[DFT (LDA)] Ca4Bi2O (I4/mmm): volume per atom = 25 A^3/atom